When the reaction of the HF₂⁻ anion with Si(OH)₂F–OSiH₃ (model compound for SiO₂) that cleaves the Si–O linkage in water (1 M etchant, 4 more waters treated explicitly, associative channel) is calculated with r2SCAN-D4/SMD//B3LYP-D4 (remark: this method missed its lab check; in ωB97M-V/SMD it lies below a neighboring minimum, so is no barrier from that side), the free energy of the hydrogen-transfer transition state TS2 with respect to the isolated reactants at 25 °C is 19.7 kJ/mol.

When Ge-O bond breaking by H2O in the water-solvated Ge(OH)₃-OGe(OH)₃ cluster model of GeO₂ (model with 2 extra explicit waters, reacting associatively in pure water) is calculated with ωB97M-V/C-PCM//B3LYP-D4 (remark: this method missed its lab check; in ωB97M-V/SMD it lies below a neighboring minimum, so is no barrier from that side), the ΔG(TS2, 2 H transfers) vs. separated reactants at 25 °C is 56.2 kJ/mol and the Gibbs free energy of the third transition state (Ge–O cleavage with 2 H transfers) relative to the separated reactants at 25 °C is 63.9 kJ/mol.

We ran PBE0-D3(BJ)/SMD//B3LYP-D4 on Sn–N bond breaking by HF₂⁻(aq) in the Sn(OH)₃-NHSn(OH)₃ cluster model of an oxidized Sn nitride surface (1 M etchant, 3 more waters treated explicitly, bond from the metal to the incoming group forms first) (remark: this method missed its lab check; includes the metal's uptake of water; the metal may hold too few waters; forms with a further bridge, which can be much lower, were left out) and found that its ΔG‡ of TS2 (Sn–F bond making with H transfer, 25 °C) measured from the separated reactants is -84.1 kJ/mol and its ΔG(IM2) relative to isolated reactants (bond unbroken, new metal-bound group other than H₂O, T = 25 °C) is -135.8 kJ/mol.

We ran r2SCAN-D4/SMD//B3LYP-D4 on the aqueous cleavage of the Si-N bond of SiF3-N(SiH3)2 (a cluster model of silicon nitride) by H3PO4 (2 further explicit waters, etchant at 1 mol/L, associative path) (remark: this method missed its lab check; in ωB97M-V/SMD it lies below a neighboring minimum, so is no barrier from that side) and found that its free energy of the hydrogen-transfer transition state TS2 with respect to the isolated reactants at 25 °C is 12.7 kJ/mol.

We ran PBE0-D3(BJ)/SMD//B3LYP-D4 on the aqueous cleavage of the Si-As bond of SiH2(OH)-AsH2 (a cluster model of arsenic-doped silicon) by HF2⁻ with NH4⁺ (3 additional explicit water molecules, 1 M preassociated etchant, associative pathway) (remark: this method missed its lab check; in ωB97M-V/SMD it lies below a neighboring minimum, so is no barrier from that side) and found that its G(TS2) − G(separated reactants) for Si–As bond breaking with H transfer at 25 °C is 37.1 kJ/mol.

We ran r2SCAN-D4/SMD//B3LYP-D4 on the aqueous cleavage of the Si-Si bond of SiF2-Si on an edge of a ten-atom cage cut from silicon and capped with H, as on a (100) face (a cluster model of silicon) by acid hydrolysis with H3O⁺ (3 further explicit waters, etchant at 1 mol/L, associative path) (remark: this method missed its lab check; in ωB97M-V/SMD it lies below a neighboring minimum, so is no barrier from that side; probably too high, as the hydronium must stay beside the bond) and found that its free energy of the hydrogen-transfer transition state TS2 with respect to the isolated reactants at 25 °C is 74.5 kJ/mol and its G(TS4) − G(separated reactants) for H transfer at 25 °C is 103.4 kJ/mol.

When attack of two HF on the B–O bond of BF₂-OSi(OH)₃ (borosilicate glass cluster model) in water (3 additional explicit water molecules, 1 M preassociated etchant, associative pathway) is calculated with ωB97M-V/SMD//B3LYP-D4 (remark: this method missed its lab check; in ωB97M-V/SMD it lies below a neighboring minimum, so is no barrier from that side), the ΔG(TS2, 2 H transfers) vs. separated reactants at 25 °C is -27.8 kJ/mol.

When Si–O cleavage by H₃PO₄ at Si(OH)₂-O in the Si(OH)₂O(SiH₂O) ring (strained-SiO₂ cluster model, aqueous) (1 M etchant, 3 more waters treated explicitly, associative channel) is calculated with r2SCAN-D4/SMD//B3LYP-D4 (remark: this method missed its lab check; no saddle was found, so a constrained structure stands in for it), the ΔG_TS2 (Si-O breaking + 3 H transfers, T = 25 °C, relative to the free reactants) is 0.9 kJ/mol.

We ran ωB97M-V/C-PCM//B3LYP-D4 on the aqueous cleavage of the Si-Sb bond of SiH2(OH)-SbH2 (a cluster model of antimony-doped silicon) by F⁻ with NH4⁺ (3 additional explicit water molecules, 1 M preassociated etchant, associative pathway) (remark: this method missed its lab check; in ωB97M-V/SMD it lies below a neighboring minimum, so is no barrier from that side) and found that its G(TS2) − G(separated reactants) for the Si–Sb bond-breaking step at 25 °C is 5.0 kJ/mol.

When the oxidative attack of aqueous H₂O₂, accompanied by the F⁻ ion, on the Si–Ge bond of the SiGe model cluster SiH(OH)₂-GeH₃ (extra explicit H2O: 3, etchant: 1 M and preassociated, oxidation: multistep) is calculated with r2SCAN-D4/SMD//B3LYP-D4 (remark: this method missed its lab check; in ωB97M-V/SMD it lies below a neighboring minimum, so is no barrier from that side), the G(TS2) − G(separated reactants) for the Si–Ge bond-breaking step at 25 °C is 17.2 kJ/mol.

When Si(SiH₃)F₂-H + OH⁻ + N(CH₃)₄⁺ (aq), Si-H bond cleavage (Si cluster) (3 additional explicit water molecules, 1 M preassociated etchant, associative pathway) is calculated with ωB97M-V/SMD//B3LYP-D4 (remark: this method missed its lab check; no saddle was found, so a constrained structure stands in for it; in ωB97M-V/SMD it lies below a neighboring minimum, so is no barrier from that side), the G(TS2) − G(separated reactants) for the Si–H bond-breaking step at 25 °C is -0.2 kJ/mol.

We ran ωB97M-V/C-PCM//B3LYP-D4 on the reaction of the OH⁻ anion with GeH(SiH₃)F–SiH₃ (model compound for SiGe) that cleaves the Ge–Si linkage in water (1 M etchant, 3 more waters treated explicitly, associative channel) (remark: this method missed its lab check) and found that its G(TS2) − G(separated reactants) for the Ge–Si bond-breaking step at 25 °C is 91.0 kJ/mol.